Simulation summary

| crystal | space group | theory | ΔE<sub>f</sub> [eV/atom] | observed |
|---|---|---|---|---|
| ZnTe | F-43m, No. 216 | r2SCAN | -0.57 | formation enthalpy = -120.5 kJ/mol (zincblende, 298 K) |
| SiO<sub>2</sub> | I-42d, No. 122 | r2SCAN | -3.02 | SiO2 (alpha, P3121): formation enthalpy = -910.94 kJ/mol (298 K) |
| Ta5Si3N | P63/mcm | r2SCAN | -0.74 | - |
| Zn5Se4S | R3m | r2SCAN | -0.87 | - |
| TbCr2Si2C | #123 | r2SCAN | -0.46 | - |
| ZrSc<sub>4</sub>O | C2/m, No. 12 | r2SCAN | -1.00 | - |
| Sc<sub>5</sub>C | R-3m, No. 166 | r2SCAN | -0.25 | - |
| In<sub>5</sub>Co<sub>2</sub>Zr<sub>4</sub> | P2/m, No. 10 | r2SCAN | -0.40 | - |